Simulation summary

Within r2SCAN with a full core hole, an O atom (neighbours Ga at 1.95 Å (which has 5 O), Zn at 2.06 Å (4 O), In at 2.12 Å (5 O), In at 2.29 Å (5 O); 1.58 Å from the defect) at an O vacancy (charge +2; the missing O was bonded to 1 In, 1 Ga and 2 Zn; nearest metals Ga at 2.0 Å, Zn at 2.1 Å, Zn at 2.2 Å, In at 2.4 Å and Ga at 3.5 Å) in amorphous InGaZnO4 (1 eV broadening, energy scale calibrated to ZnO's measured peak) (remark: not checked against measurements; a learned potential made the glass) is found to have an O K-edge absorption intensity at the top of peak 1 of 5 (as a cross section) of 1.26 Mb, a σ_abs at O K-edge peak 2 of 5 of 0.78 Mb, a peak absorption cross section σ_peak at the oxygen K edge (3rd peak out of 5) of 0.65 Mb, an O K-edge NEXAFS peak height (absolute cross section, 4th of 5 peaks) of 0.67 Mb and an O K-edge NEXAFS peak height (absolute cross section, 5th of 5 peaks) of 0.42 Mb.